Calculated properties

According to r2SCAN+rVV10, Mg(OH)2 [Cm] has a theoretical VBM–CBM gap of 4.92 eV.
According to PBE, KPtTl3 [Pm-3m] has a theoretical VBM–CBM gap of 0.00 eV.
At the HSE06 level, ordered Cs0.5Rb0.5H [R-3m] shows a theoretical VBM–CBM gap of 3.42 eV.
At the r2SCAN level, Zr3Fe2H8 [Cmmm] shows a theoretical VBM–CBM gap of 0.00 eV.
At the r2SCAN+rVV10 level, Ba3AlP3 [Cmce] shows a theoretical VBM–CBM gap of 0.91 eV.
According to r2SCAN+rVV10, BiBO3 [R3] has a theoretical VBM–CBM gap of 2.92 eV.
According to HSE06, CsAlTiO4 [F-43m] has a theoretical VBM–CBM gap of 6.05 eV.
According to PBE, KFeSe2 [C2/c] has a theoretical VBM–CBM gap of 0.49 eV.
According to HSE06, Li3NbO4 [P-3m1] has a theoretical VBM–CBM gap of 6.70 eV.
According to PBE, KCdF3 [Im-3] has a theoretical VBM–CBM gap of 3.28 eV.
According to HSE06, Ca(OH)2 [P-3m1] has a theoretical VBM–CBM gap of 5.88 eV.
At the r2SCAN level, Ni3BeSi4 [R3m] shows a theoretical VBM–CBM gap of 0.00 eV.